DFT results

Within r²SCAN+rVV10, the Ac-Al-Sn compound Ac3Al2Sn2 [Immm, orthorhombic] is found to have a V/N of 31.6 Å^3/atom. Si3Te4 [R-3m, rhombohedral] was studied in r²SCAN+D4, where its magnetic moment equals 0.00 Bohr magnetons per atom. Within Meep, on r²SCAN, BaLaO [P4/nmm] is found to have an extinction ratio of the wire grid at 365 nm of 5.2 dB and a transmission of the wire grid at 365 nm of 50 %. Within PBEsol, with the gap widened to HSE06's, Mg2Al2Se4S [P3m1, trigonal] (carriers: holes) is found to have a high-frequency dielectric constant with the band gap corrected to the HSE06 value of 5.4 and a static dielectric constant ε_0 with a scissor correction to the HSE06 gap of 9.9. La3SbO7 [Cmcm] was studied in r²SCANh, where its E_form equals -3.18 eV/atom. Within r²SCAN, κ-Hf9Mo4Co is found to have a shear modulus of 55 GPa and an E-modulus of 148 GPa. Within r²SCAN+rVV10, LiNdOTe [P4/nmm, tetragonal] is found to have a shear modulus of 38 GPa and an E-modulus of 94.6 GPa. Within Boltzmann equation in r²SCAN, the gadolinium magnesium gallium oxide GdMgGaO4 [Pnma, orthorhombic] (temperature: 300) (remark: without scattering by spins) is found to have a direction-averaged lattice contribution to the thermal conductivity at 300 K from Boltzmann transport theory at the r2SCAN level of 4.70 W m-1 K-1, a r2SCAN phonon thermal conductivity κ_ph in the direction of poorest heat conduction at 300 K of 3.25 W m-1 K-1 and a lattice thermal conductivity anisotropy ratio κ_max/κ_min at 300 K (BTE, r2SCAN) of 2.07. Within HSE06, on the structure from r²SCAN, the chromium oxide Cr8O21 [P-1, triclinic] is found to have an optical permittivity ε_opt of 4.02. Within r²SCAN, lakargiite (calcium zirconium trioxide) is found to have a magnetic moment of 0.00 Bohr magnetons per atom. the calcium cadmium arsenide Ca2CdAs2 [Cmc21, orthorhombic] was studied in r²SCAN, where its theoretical density equals 4.46 g/cm^3, its decomposition energy (negative if stable) equals -54 meV per atom and its cohesive energy per atom equals 3.32 eV/atom. the magnesium zinc selenide MgZn4Se5 [I-4, tetragonal] (temperature: 900, bands: hse06, carriers: electrons, doping: 19) was studied in AMSET without the carriers' screening of phonons (r²SCAN's bands fitted to HSE06's, with spin-orbit coupling), where its AMSET electron drift mobility at T = 900 K equals 71 cm²/Vs, its AMSET-calculated n-type mobility at 900 K along the axis with the second-highest mobility equals 71 cm²/Vs, its fraction of electron scattering due to polar phonons in the pure crystal at 900 K equals 95 %, its Fröhlich scattering rate for electrons in the pristine material at 900 K equals 133.8 per ps, its μ_e (n = 10¹⁹ cm⁻³, 900 K, AMSET) equals 60 cm²/Vs and its n-type electrical conductivity from AMSET at a carrier density of 10¹⁹ cm⁻³ and T = 900 K equals 95 S/cm. Sr7Au5 [C2/m] was studied in r²SCAN, where its current spin polarization (I_maj − I_min)/(I_maj + I_min) equals 0.00 %, its minimum plasma energy ħω_p over all directions equals 2.26 eV, its maximum directional plasma frequency ω_p,max equals 2.53 eV, its ρλ equals 36.6 10⁻¹⁶ Ω m², its ρλ figure of merit along the optimum axis equals 33.0 10⁻¹⁶ Ω m² and its product of bulk resistivity and mean free path along the least favourable axis equals 40.8 10⁻¹⁶ Ω m². Na2CoGeO4 [Pmn21, orthorhombic] was studied in r²SCAN+U (remark: without scattering by spins), where its r2SCAN+U phonon thermal conductivity in the a direction at 300 K from Boltzmann transport theory equals 13.56 W m-1 K-1, its b-axis κ_L at 300 K from the phonon BTE with r2SCAN+U equals 6.08 W m-1 K-1, its κ_L along c at 300 K (r2SCAN+U, phonon BTE) equals 9.54 W m-1 K-1, its largest eigenvalue of κ_lat (r2SCAN+U, phonon BTE, T = 300 K) equals 13.56 W m-1 K-1 and its directionally averaged isotopically pure lattice thermal conductivity κ_lat at 300 K from the Boltzmann transport equation with r²SCAN+U equals 9.80 W m-1 K-1. the praseodymium neodymium silicide Pr2NdSi4 [Immm, orthorhombic] was studied in r²SCAN, where its second-largest principal plasma energy ħω_p as a fraction of the largest equals 0.70, its flat-surface absorptance averaged over the solar spectrum equals 48 %, its visible light transmittance of a film 10 nm thick equals 26 %, its localized surface plasmon resonance quality factor −ε_1/ε_2 at 633 nm equals 0.00, its reflectance at 633 nm equals 52 % and its reflectivity difference ΔR between polarisations at λ = 633 nm equals 2 points. the barium calcium uranium oxide Ba2CaUO6 [P21/c, monoclinic] was studied in r²SCAN, where its κ_L along a at 300 K (BTE, r2SCAN) equals 1.60 W m-1 K-1, its κ_ph(300 K) parallel to b from the Peierls–Boltzmann equation at the r²SCAN level equals 1.53 W m-1 K-1, its c-axis lattice thermal conductivity at 300 K from the Boltzmann transport equation with r2SCAN equals 1.45 W m-1 K-1, its phonon MFP at 50% of cumulative κ_L at 300 K from the Boltzmann transport equation with r2SCAN equals 10.3 nm, its lattice contribution to the thermal conductivity at 300 K (directional average, single isotope per element, r2SCAN + BTE) equals 1.51 W m-1 K-1 and its four-phonon (4ph) share of scattering among the phonons responsible for heat transport at 300 K from the Peierls–Boltzmann equation in r2SCAN equals 23.4 %.